First-principles data

MoSeTe/tungsten diselenide vdW heterojunction / HSE06 with r2SCAN's spin-orbit shift / computed band gap Eg of the bottom layer: 1.72 eV / computed band gap Eg of the top layer: 1.59 eV